{"formula": "Mg2CdO3", "sg": "P4/nmm", "xc": "DFT (r2SCAN)", "ρ [g/cm^3]": 5.345, "⟨d_NN⟩ [Å]": 2.091, "lattice parameter a [Å]": 3.135, "c [Å]": 13.22, "average Cd-site bond length (6 nearest neighbors) [Å]": 2.300}
{"formula": "AsOCl", "sg": "P4/nmm", "xc": "HSE06+D3", "ρ [g/cm^3]": 4.379, "⟨d_NN⟩ [Å]": 2.324, "lattice parameter a [Å]": 3.489, "average As-site bond length (4 nearest neighbors) [Å]": 2.073}
{"formula": "Sn3ZnSe4", "sg": "Amm2", "xc": "DFT (r2SCAN)", "ρ [g/cm^3]": 5.691, "⟨d_NN⟩ [Å]": 2.687, "lattice parameter a [Å]": 4.140, "b-axis length [Å]": 11.51, "c [Å]": 9.030, "average Sn-site bond length (4 nearest neighbors) [Å]": 2.921}
{"formula": "Ga2PSb", "sg": "Pmc21", "xc": "hybrid DFT (HSE06)", "ρ [g/cm^3]": 4.984, "⟨d_NN⟩ [Å]": 2.444, "lattice parameter a [Å]": 4.085, "b-axis length [Å]": 7.082, "c [Å]": 6.730, "average bond length from Ga to its 4 closest atoms [Å]": 2.514}
{"formula": "Cs2SrH4", "sg": "I4/mmm", "xc": "DFT (r2SCAN)", "ρ [g/cm^3]": 3.232, "⟨d_NN⟩ [Å]": 2.623, "lattice parameter a [Å]": 4.822, "c [Å]": 15.80, "average Sr-site bond length (6 nearest neighbors) [Å]": 2.433}
{"formula": "AgGaSO5", "sg": "C2/c", "xc": "DFT (r2SCAN)", "ρ [g/cm^3]": 5.157, "⟨d_NN⟩ [Å]": 1.663, "lattice parameter a [Å]": 6.886, "b-axis length [Å]": 8.818, "c [Å]": 6.715, "angle β between the conventional lattice vectors a and c [deg]": 113.8}
{"formula": "Ga3AlAs3Bi", "sg": "R3m", "xc": "DFT (r2SCAN)", "ρ [g/cm^3]": 5.577, "⟨d_NN⟩ [Å]": 2.486, "lattice parameter a [Å]": 4.124, "c [Å]": 40.63, "average Bi-site bond length (4 nearest neighbors) [Å]": 2.659}
{"formula": "Ru4S3OCl4", "sg": "P3m1", "xc": "rVV10", "ρ [g/cm^3]": 4.904, "⟨d_NN⟩ [Å]": 2.281, "lattice parameter a [Å]": 6.880, "c [Å]": 5.438, "mean first-shell distance ⟨R⟩ for the Ru site [Å]": 2.365}
{"formula": "RuAg", "sg": "Pmma", "xc": "DFT (r2SCAN)", "ρ [g/cm^3]": 11.11, "⟨d_NN⟩ [Å]": 2.547, "lattice parameter a [Å]": 4.373, "b-axis length [Å]": 2.693, "c [Å]": 5.307, "average Ag-site bond length (12 nearest neighbors) [Å]": 2.846}
{"formula": "fluorite-type ErH2", "case": "ε_biax = -2% in the (110) plane", "xc": "DFT (PBEsol)", "ρ [g/cm^3]": 8.497, "⟨d_NN⟩ [Å]": 2.198, "minimum first-shell distance around H [Å]": 2.198, "longest H bond length in the first coordination shell [Å]": 2.216, "ε_⊥ (normal to the (110) plane) [%]": 1.091, "expt.": "unstrained ErH2 (fluorite, Fm-3m): density = 8.36 g/cm³"}
{"formula": "Sc3GaO", "sg": "Pmmm", "xc": "DFT (r2SCAN)", "ρ [g/cm^3]": 4.363, "⟨d_NN⟩ [Å]": 2.346, "lattice parameter a [Å]": 3.294, "b-axis length [Å]": 4.214, "c [Å]": 6.049, "minimum nearest-neighbour distance for Ga [Å]": 3.025}
{"formula": "TiNbCu3Al3", "sg": "P4mm", "xc": "DFT (r2SCAN)", "ρ [g/cm^3]": 5.899, "⟨d_NN⟩ [Å]": 2.638, "lattice parameter a [Å]": 3.889, "c [Å]": 7.675, "average Ti-site bond length (12 nearest neighbors) [Å]": 2.757}
{"formula": "NaSr2AcTe3Se", "sg": "Pm", "xc": "hybrid DFT (HSE06)", "ρ [g/cm^3]": 5.207, "⟨d_NN⟩ [Å]": 3.228, "lattice parameter a [Å]": 8.033, "b-axis length [Å]": 4.638, "c [Å]": 8.074, "angle β between the conventional lattice vectors a and c [deg]": 109.9}
{"formula": "Pt3Ag", "sg": "I4/mmm", "xc": "DFT (r2SCAN)", "ρ [g/cm^3]": 18.40, "⟨d_NN⟩ [Å]": 2.804, "lattice parameter a [Å]": 3.965, "c [Å]": 7.958, "average Pt-site bond length (12 nearest neighbors) [Å]": 2.807}
{"formula": "ZnHg3Te4", "sg": "R3m", "xc": "DFT (r2SCAN)", "ρ [g/cm^3]": 7.246, "⟨d_NN⟩ [Å]": 2.770, "lattice parameter a [Å]": 4.565, "c [Å]": 44.85, "average Hg-site bond length (4 nearest neighbors) [Å]": 2.827}
{"formula": "W2IrRu", "sg": "Cmmm", "xc": "DFT (r2SCAN)", "ρ [g/cm^3]": 18.44, "⟨d_NN⟩ [Å]": 2.755, "lattice parameter a [Å]": 5.550, "b-axis length [Å]": 7.737, "c [Å]": 2.772, "average Ru-site bond length (12 nearest neighbors) [Å]": 2.761}